Calculated properties

Zr2N2Se in P6_3/mmc, No. 194
functional: DFT (PBEsol)
lowest optical phonon frequency at Γ (imaginary shown as negative): 74.17 cm^-1

BaPdZn2 in R-3m, No. 166
functional: DFT (PBEsol)
lowest optical phonon frequency at Γ (imaginary shown as negative): 52.75 cm^-1

α-PbO2-type SnO2
functional: DFT (r2SCAN)
lowest optical phonon frequency at Γ (imaginary shown as negative): 144.4 cm^-1
average electronic part of the relative permittivity: 4.210
directionally averaged long-wavelength refractive index: 2.052
experiment: SnO2 (P42/mnm): refractive index 1.997 (at 589 nm); SnO2 (rutile, P42/mnm): electronic permittivity 4

InB4N4P in R3m, No. 160
functional: DFT (PBEsol)
lowest optical phonon frequency at Γ (imaginary shown as negative): 45.80 cm^-1

Sr2SeI2 in P-3m1, No. 164
functional: HSE06+D3
lowest optical phonon frequency at Γ (imaginary shown as negative): 43.32 cm^-1

Ga2AsSb in P-4m2, No. 115
functional: DFT (PBEsol)
lowest optical phonon frequency at Γ (imaginary shown as negative): 45.14 cm^-1
isotropic average of the lattice thermal conductivity tensor at 300 K: 17.23 W/mK
lattice thermal conductivity perpendicular to the c axis at 300 K: 18.10 W/mK
c-axis lattice thermal conductivity at 300 K: 15.49 W/mK
isotopically pure lattice thermal conductivity κ_pure at 300 K, averaged over x, y and z: 17.52 W/mK

δ-Pd2Al3
functional: HISS
lowest optical phonon frequency at Γ (imaginary shown as negative): 152.8 cm^-1

TaP in Cmcm, No. 63
functional: hybrid DFT (HSE06)
remark: doubtful
lowest optical phonon frequency at Γ (imaginary shown as negative): 50.04 cm^-1

MgY2O4 in Cmcm
functional: MACE-MPA-0 (machine-learned potential)
lowest optical phonon frequency at Γ (imaginary shown as negative): -92.40 cm^-1

InNbO4 in F-43m, No. 216, lattice fixed to that of YNbO4
functional: DFT (PBEsol)
lowest optical phonon frequency at Γ (imaginary shown as negative): 138.2 cm^-1
average electronic part of the relative permittivity: 2.444
directionally averaged long-wavelength refractive index: 1.563
optical anisotropy Δn (n_e − n_o): 0.000

SiO2 in P6_322, No. 182
functional: B1WC
lowest optical phonon frequency at Γ (imaginary shown as negative): 17.52 cm^-1

SrPd2P4 in I4/mmm, No. 139
functional: DFT (PBEsol)
lowest optical phonon frequency at Γ (imaginary shown as negative): 68.20 cm^-1

SrCuH3 in Cmc2_1, No. 36
functional: DFT (PBEsol)
lowest optical phonon frequency at Γ (imaginary shown as negative): 99.21 cm^-1

In4PSb3 in Amm2, No. 38
functional: DFT (PBEsol)
lowest optical phonon frequency at Γ (imaginary shown as negative): 27.50 cm^-1
isotropic average of the lattice thermal conductivity tensor at 300 K: 7.438 W/mK
isotopically pure lattice thermal conductivity κ_pure at 300 K, averaged over x, y and z: 7.463 W/mK

ilmenite CdSnO3 in R-3, No. 148, [11-20] axis strained uniaxially by +1.5%
functional: DFT (r2SCAN)
lowest optical phonon frequency at Γ (imaginary shown as negative): 107.7 cm^-1
average electronic part of the relative permittivity: 4.360
directionally averaged long-wavelength refractive index: 2.088

rock-salt CaO, [110] axis strained uniaxially by +1.5%
functional: rigid-ion Morse (force field)
lowest optical phonon frequency at Γ (imaginary shown as negative): 374.7 cm^-1

NbMoCuAl5 in Pmm2
functional: DFT (PBEsol)
lowest optical phonon frequency at Γ (imaginary shown as negative): 134.7 cm^-1
λ_ep: 0.167
electron MFP at 300 K: 8.552 nm

Zr2Co2Ag in Immm, No. 71, ε_biax = -0.75% in the (001) plane
functional: DFT (r2SCAN)
lowest optical phonon frequency at Γ (imaginary shown as negative): 109.4 cm^-1

InGaAl4N3P3 in Cm, No. 8, [100] axis strained by +3%, remaining dimensions unchanged
functional: DFT (PBEsol)
lowest optical phonon frequency at Γ (imaginary shown as negative): 91.06 cm^-1

RbLiO2 in P6_3/mmc, No. 194
functional: DFT (r2SCAN)
lowest optical phonon frequency at Γ (imaginary shown as negative): -119.7 cm^-1
average electronic part of the relative permittivity: 2.766
directionally averaged long-wavelength refractive index: 1.663
optical anisotropy Δn (n_e − n_o): 0.178

Hf3Pt3Ge2C in I-4m2, No. 119, lattice fixed to that of Ti3Pt3Ge2C
functional: DFT (PBEsol)
lowest optical phonon frequency at Γ (imaginary shown as negative): 42.85 cm^-1

RhBr3 in C2/m, No. 12
functional: PET-MAD-S 1.6+D3(BJ) (machine-learned potential)
lowest optical phonon frequency at Γ (imaginary shown as negative): 74.97 cm^-1

Si5CGe4 in I-4m2, No. 119, under an applied pressure of 6 GPa
functional: MACE-MPA-0 (machine-learned potential)
lowest optical phonon frequency at Γ (imaginary shown as negative): 72.95 cm^-1

AgCuIn2Te4 in I-4, No. 82, under an applied pressure of 4 GPa
functional: DFT (r2SCAN)
lowest optical phonon frequency at Γ (imaginary shown as negative): 30.30 cm^-1

NbTa2W3 in P-3m1, No. 164
functional: DFT (PBEsol)
lowest optical phonon frequency at Γ (imaginary shown as negative): 137.6 cm^-1
ab-plane electron-phonon resistivity at 300 K: 6.441 μΩ·cm
phonon contribution to the c-axis resistivity at 300 K: 6.844 μΩ·cm
λ_ep: 0.407
electron MFP at 300 K: 12.04 nm

CsLiHgTe2 in I-4m2, No. 119
functional: PET-MAD-S 1.6 (machine-learned potential)
lowest optical phonon frequency at Γ (imaginary shown as negative): 41.05 cm^-1

In3As2P in I-4m2, No. 119
functional: DFT-LDA
lowest optical phonon frequency at Γ (imaginary shown as negative): 50.21 cm^-1

In3AlP3Sb in Pmm2, No. 25, ε_biax = +2% in the (100) plane
functional: DFT (r2SCAN)
lowest optical phonon frequency at Γ (imaginary shown as negative): 63.32 cm^-1

Sc2TiO5 in Cmcm, No. 63
functional: PET-OMat-S (machine-learned potential)
lowest optical phonon frequency at Γ (imaginary shown as negative): 97.93 cm^-1
isotropic average of the lattice thermal conductivity tensor at 300 K: 6.824 W/mK
isotopically pure lattice thermal conductivity κ_pure at 300 K, averaged over x, y and z: 6.832 W/mK

MgZn4Al2 in C2/m
functional: DFT (r2SCAN)
lowest optical phonon frequency at Γ (imaginary shown as negative): 81.35 cm^-1

In2CuO4 in P4/ncc, No. 130
functional: DFT (PBEsol)
remark: not the ground state
lowest optical phonon frequency at Γ (imaginary shown as negative): 80.21 cm^-1

rock-salt CdS, [001] axis strained uniaxially by +4.5%
functional: DFT (PBEsol)
lowest optical phonon frequency at Γ (imaginary shown as negative): -37.10 cm^-1